DFT results

When InAlP2 (space group P-4m2) in which Ge replaces 3.12% of the In atoms (3.4×10²⁰ cm⁻³) (chemically ordered alloy, periodic neutral impurities, r2SCAN lattice of the undoped host, spin-orbit coupling neglected) is calculated with r²SCAN (remark: not checked against measurements), the computed center of gravity of the majority-spin in-gap impurity band relative to the valence-band maximum is 1.60 eV, the computed offset from the valence band maximum to the bottom of the majority-spin in-gap dopant band is 1.33 eV, the computed in-gap IB maximum, E_max − Ev (majority spin) is 1.71 eV, the fractional occupation of the majority-spin impurity band in the band gap is 85 %, the dopant (Ge) contribution to the spin-majority defect band in the gap is 27 % and the proportion of the impurity-induced majority-spin gap states on the germanium atom's nearest neighbours is 41 %.